adsorbed cyclic C(CH2CH3)(SiI2)CHCHCHCH on the NiSi(111) surface exposing both Ni and Si | rev-vdW-DF2 | nearest surface Ni distance from adsorbate Si 2.19 angstrom | nearest surface Si distance from adsorbate I 2.74 angstrom | nearest surface Si distance from adsorbate C 1.91 angstrom | max. C-C bond length (adsorbate) 1.58 angstrom | carbon–silicon bond length in the adsorbate 1.92 angstrom | d_max(Si-I) within the adsorbate 2.70 angstrom
Si atom adsorbed on the Al/Ni-terminated (110) surface of NiAl | rev-vdW-DF2 | nearest surface Ni distance from adsorbate Si 2.27 angstrom | nearest surface Al distance from adsorbate Si 2.59 angstrom